DFT results

MACE-MPA-0 (machine-learned potential) predicts that BaSr4N2O2 (C2/m) has a lowest optical phonon at the zone centre (negative if imaginary) of -46.69 cm⁻¹.
DFT-r2SCAN gives ordered Ga0.75Al0.25As0.5Sb0.5 (R3m) (uniaxial [1-100] strain of -1%) a lowest optical phonon at the zone centre (negative if imaginary) of 41.77 cm⁻¹.
PET-MAD-S 1.6+D3(BJ) (machine-learned potential) predicts that cubic titanium disulfide (ε_biax = -1.5% in the (110) plane) has a lowest optical phonon at the zone centre (negative if imaginary) of 109.5 cm⁻¹.
EAM (force field) gives WTi2Al (P42/mmc) a lowest optical phonon at the zone centre (negative if imaginary) of 86.78 cm⁻¹.
MACE-MPA-0 (machine-learned potential) gives Ag2BiGaO4 (P-3m1) a lowest optical phonon at the zone centre (negative if imaginary) of 28.80 cm⁻¹.
MACE-MPA-0 (machine-learned potential) predicts that ordered Ba2Si0.5Ge0.5O2Se2 (Pm) has a lowest optical phonon at the zone centre (negative if imaginary) of 38.55 cm⁻¹.
DFT-r2SCAN gives ordered MgGa1.5Al0.5O4 (R3m) (ε_biax = -2.25% in the (0001) plane) a lowest optical phonon at the zone centre (negative if imaginary) of 125.0 cm⁻¹, a mean lattice thermal conductivity at 300 K of 23.34 W/(m K), a lattice thermal conductivity across the c axis at 300 K of 23.52 W/(m K), a lattice thermal conductivity along the c axis at 300 K of 22.98 W/(m K) and a mean lattice thermal conductivity at 300 K with a single isotope of each element of 23.59 W/(m K).
DFT-r2SCAN gives greenockite (cadmium sulfide) (uniaxial [11-20] strain of +2%) a lowest optical phonon at the zone centre (negative if imaginary) of 41.96 cm⁻¹, a mean lattice thermal conductivity at 300 K of 14.45 W/(m K), a lattice thermal conductivity across the c axis at 300 K of 14.39 W/(m K), a lattice thermal conductivity along the c axis at 300 K of 14.57 W/(m K) and a mean lattice thermal conductivity at 300 K with a single isotope of each element of 15.17 W/(m K). In the lab, unstrained CdS (P63mc) shows a thermal conductivity of 15.91 W/(m K) (298 K). In the lab, unstrained CdS (greenockite, P63mc) shows a thermal conductivity of 14 W/(m K) (in the basal plane) and a thermal conductivity of 16 W/(m K) (along c).
PET-OMAD-S (machine-learned potential) gives Cu2CdTiS2Se2 (C2) a lowest optical phonon at the zone centre (negative if imaginary) of 50.37 cm⁻¹.
DFT-HSE06 predicts that Sr2Pt2GaGe (P4mm) has a lowest optical phonon at the zone centre (negative if imaginary) of -37.11 cm⁻¹.
r²SCAN+D3(BJ) gives MgTiO3 (magnesium titanate) (Cmc21) a lowest optical phonon at the zone centre (negative if imaginary) of 80.60 cm⁻¹, a mean electronic relative permittivity of 4.865 and a long-wavelength refractive index (mean over directions) of 2.206. When MgTiO3 (geikielite (hexagonal), R-3) is measured, the refractive index is 2.19 (mean index).
rVV10 gives VMo2S5Se (P3m1) a lowest optical phonon at the zone centre (negative if imaginary) of 24.64 cm⁻¹.